Simulation summary

When chlorine incorporated in place of oxygen in an amorphous Ga-Zn-O network (Ga-to-Zn ratio of 1 to 1) (at an O site originally bonded to Ga at 1.92 Å, Ga at 1.96 Å, Zn at 2.00 Å, Zn at 2.21 Å, Fermi level at the conduction band minimum, against ½Cl2 and ½O2) is calculated with DD-PBE0 (remark: a learned potential made the glass; not checked against measurements; one site in one model), the formation energy (charge +1) is 2.46 eV.
When CCHCH(O)CC* on Ru(10-15) is calculated with rev-vdW-DF2 (remark: this method missed its lab check), the formation energy (against CH4(g), H2O(g) and H2(g)) is 4.97 eV.
We ran HSE06 hybrid DFT on interstitial H in amorphous In-Ga-Zn oxide (In:Ga:Zn = 2:3:1) (mean over 9 sites with 1 In + 1 Ga around the site, Fermi level at the conduction band minimum, against ½H2) (remark: a learned potential made the glass; not checked against measurements) and found that its formation energy (charge -1, counting only the hydride at -1) is 1.05 eV.
When Cl occupying the oxygen site in underdense a-InGaZnO<sub>4</sub> (ρ = 5.24 g cm⁻³) (at an O site originally bonded to Ga at 1.82 Å, In at 2.15 Å, In at 2.19 Å, Fermi level at the conduction band minimum, against ½Cl2 and ½O2) is calculated with HSE06 (relaxed in HSE06) (remark: a learned potential made the glass; not checked against measurements; one site in one model; includes a lasting rearrangement of the glass), the formation energy (charge -1) is 2.30 eV.
When cyclo[C(CF<sub>3</sub>)CHC(CF<sub>3</sub>)OSiHO]* on Ir(111) is calculated with r²SCAN+rVV10//rev-vdW-DF2 (remark: the same calculation in rev-vdW-DF2 missed its lab check), the formation energy (against HF(g), CH4(g), H2O(g), SiH4(g) and H2(g)) is 5.72 eV.
When the Si(CH<sub>3</sub>)(OC(CF<sub>3</sub>)(CHC(CF<sub>3</sub>)(O)))/Cu(111) adsorption system is calculated with r²SCAN+rVV10//rev-vdW-DF2 (remark: the same calculation in rev-vdW-DF2 missed its lab check), the formation energy (against CH4(g), SiH4(g), H2O(g), HF(g) and H2(g)) is 9.02 eV.
When Ta(HN(CH3)2)(N(CH3)2)2(NH) adsorbed on N-terminated ε-TaN(10-11) is calculated with optB88-vdW//rev-vdW-DF2 (remark: the same calculation in rev-vdW-DF2 missed its lab check), the formation energy (against Ta(s), CH4(g), NH3(g) and H2(g)) is -0.38 eV.
We ran r²SCAN+rVV10//rev-vdW-DF2 on Mo(C6H6) adsorbed on Mo(110) precovered with 8.0 O per nm² (1.12 nm² cell) (remark: the same calculation in rev-vdW-DF2 missed its lab check on clean surfaces) and found that its formation energy (against Mo(s), CH4(g) and H2(g)) is 6.53 eV.
When an O vacancy in amorphous In-Ga-Zn oxide (In:Ga:Zn = 2:1:3) (mean over 4 sites with 2 In + 1 Zn around the O site, Fermi level at the conduction band minimum, against ½O2) is calculated with HSE06 hybrid DFT (remark: a learned potential made the glass; not checked against measurements; some of its traps are shallow in r2SCAN, and may ionise in a larger cell), the formation energy (charge 0) is 3.23 eV.
When adsorbed CH<sub>2</sub>C(O)CHC(CH)O on Rh(111) with preadsorbed O at 6.0 atoms/nm² (1.01 nm² cell) is calculated with optB88-vdW//rev-vdW-DF2 (remark: the same calculation in rev-vdW-DF2 missed its lab check on clean surfaces), the formation energy (against CH4(g), H2O(g) and H2(g)) is 6.51 eV and the change in adsorption energy from the clean surface (positive if weaker) is 1.04 eV.
We ran optB88-vdW//rev-vdW-DF2 on Ti(N(CH3)2)2(NH) adsorbed on N/Ti-terminated TiN(100) (remark: the same calculation in rev-vdW-DF2 missed its lab check) and found that its formation energy (against Ti(s), CH4(g), NH3(g) and H2(g)) is -0.08 eV.
We ran RPBE//rev-vdW-DF2 on the Si-terminated MoSi2(10-11) slab (hexagonal bulk structure) with Mo(CO)4 adsorbed (remark: the same calculation in rev-vdW-DF2 missed its lab check) and found that its formation energy (against Mo(s), CH4(g), H2O(g) and H2(g)) is 7.62 eV.